| Compound | Symmetry | Theory | Remark | Result | experiment |
|---|---|---|---|---|---|
| La2Ag6Zn3 | P-62m | DFT-r2SCAN | - | plasma frequency 3.52 eV; rms Fermi velocity 4.16 ×10⁵ m/s; resistivity times mean free path 17.7 ×10⁻¹⁶ Ω m²; lowest plasma frequency 2.93 eV; highest plasma frequency 4.46 eV; resistivity times mean free path along best axis 11.3 ×10⁻¹⁶ Ω m² | - |
| tetragonal Mn$_3$Pd$_{12}$Ge | No. 123 | DFT-r2SCAN | metallic, and in good metals electrons carry most of the heat | bulk over shear modulus 3.28; longitudinal sound speed 4.68 km/s; transverse sound speed 2.18 km/s; mean sound speed 2.45 km/s; Debye temperature 297 K; minimum lattice thermal conductivity 0.83 W/(m K) | - |
| triclinic BaCaLaSbO$_6$ | No. 2 | DFT-HSE06 | - | calculated least direct gap 5.61 eV; calculated band gap with spin-orbit coupling 5.38 eV; calculated least direct gap with spin-orbit coupling 5.61 eV | - |
| wurtz-kesterite Li$_2$CoSnS$_4$ | - | DFT-r2SCAN | - | shear modulus 19.0 GPa; Young's modulus 49.6 GPa; Poisson ratio 0.30; density 3.13 g/cm³; hydrostatic bulk modulus 41.9 GPa; universal anisotropy index 0.22 | density 3.139 g/cm³ (monoclinic, calculated from X-ray cell) |
| Al2WO6 | P42/mnm | DFT-r2SCAN | - | distance to the next valence band 0.39 eV | - |
| triclinic CaLa$_3$Ru | No. 1 | DFT-r2SCAN | - | states at the Fermi level per eV per atom of its element (Ca 3d) 0.56; states at the Fermi level per eV per atom of its element (La 5d) 1.03; states at the Fermi level per eV per atom of its element (La 4f) 0.082; states at the Fermi level per eV per atom of its element (Ru 4d) 0.26 | - |
| VF3 | C2/c | r²SCAN+U | - | energy above hull 0.0 meV/atom; density 3.57 g/cm³ | VF3 (R-3c): density 3.363 g/cm³ (292 K) |
| Ba3Sr2Al5Sn | P-6m2 | DFT-r2SCAN | - | nearest neighbours (Al–Al) 2.72 Å; nearest neighbours (Ba–Al) 3.47 Å; nearest neighbours (Ba–Sn) 3.47 Å; nearest neighbours (Sr–Al) 3.71 Å | - |
| orthorhombic NdMg$_5$Ni | No. 63 | DFT-r2SCAN | - | bulk modulus 49 GPa | - |
| orthorhombic Na$_2$ReH$_9$ | No. 62 | r²SCAN shifted to the HSE06 gap | - | refractive index at long wavelengths 1.80; electronic permittivity 3.23; refractive index at 589 nm 1.83; birefringence at long wavelengths 0.012; birefringence at 589 nm 0.013; Abbe number 38 | - |
| tetragonal Pd$_3$PtAu$_2$ | No. 123 | DFT-r2SCAN | - | reflectance (450 nm) 58 %; reflectance (550 nm) 64 %; reflectance (633 nm) 68 %; reflectance (650 nm) 69 % | - |
| tetragonal Sr$_2$Pd$_4$AgBi$_3$ | No. 115 | r²SCAN+rVV10 | - | colour CIELAB (L*) 75; colour CIELAB (a*) 1; colour CIELAB (b*) 9; colour CIELAB (C*) 9 | - |
| tetragonal SrNi$_2$Zn$_2$ | No. 139 | DFT-r2SCAN | - | absorption of a small sphere in water (400 to 700 nm) 17 μm²/μm³; absorption of a small sphere in water (700 to 1350 nm) 4.9 μm²/μm³ | - |
| Co2MnFe3(PO4)6 | R3 | r²SCAN+U | - | mean Bader charge (Co) 1.67 e; mean Bader charge (Mn) 2.14 e; mean Bader charge (Fe) 2.06 e; mean Bader charge (P) 3.90 e; mean Bader charge (O) -1.46 e | - |
| rhombohedral Ca$_2$Ir$_3$Al | No. 166 | DFT-r2SCAN | - | nearest neighbours (Ir–Al) 2.58 Å; nearest neighbours (Ca–Ir) 3.00 Å | - |
| hexagonal CsV$_3$O$_6$(SeO$_3$)$_2$ | No. 173 | DFT-r2SCAN | - | electron mass (in the ab plane) 7.0 m_e; electron mass (along c) 26 m_e | - |
| orthorhombic Ba$_5$(BO$_3$)$_3$(CN) | No. 20 | DFT-r2SCAN | - | hole mass (along a) 2.1 m_e; hole mass (along b) 4.2 m_e; hole mass (along c) 7.4 m_e | - |
| monoclinic Y$_4$In$_5$Ga$_2$ | No. 10 | DFT-r2SCAN | - | permittivity at 633 nm (ε1) -0.02; permittivity at 633 nm (ε2) 20 | - |
| monoclinic Cu$_2$InAlSe$_2$S$_2$ | No. 5 | DFT-r2SCAN | - | electron density of states mass 0.16 m_e; effective density of conduction states at 300 K 1.6e+18 per cm³; distance to the next conduction band 1.38 eV; hole mass 1.3 m_e; hole density of states mass 2.6 m_e; effective density of valence states at 300 K 1e+20 per cm³ | - |
| MgPdAuSn | F-43m | DFT-r2SCAN | - | bulk modulus 106 GPa | - |
| KCaF3 | Pnma | DFT-r2SCAN | - | shear modulus 24.2 GPa; Young's modulus 62.9 GPa; Poisson ratio 0.30; density 2.73 g/cm³; hydrostatic bulk modulus 52.8 GPa; universal anisotropy index 0.30 | KCaF3 (Pnma): density 2.67 g/cm³ (single crystal, laser host, lightly Yb-doped) |
| tetragonal Y$_4$Cu$_3$Sb$_8$ | No. 121 | DFT-r2SCAN | - | states at the Fermi level 0.28 per eV per atom | - |
| monoclinic Na$_2$Hg(SO$_4$)$_2$ | No. 15 | DFT-r2SCAN | - | mean Bader charge (Na) 0.91 e; mean Bader charge (Hg) 1.31 e; mean Bader charge (S) 4.05 e; mean Bader charge (O) -1.40 e | - |
| rhombohedral Co$_3$MnO$_8$ | No. 166 | DFT-HSE06 | - | sizes of the largest moments within atomic spheres (Mn) 2.66 μB; sizes of the largest moments within atomic spheres (Co) 1.07 μB | - |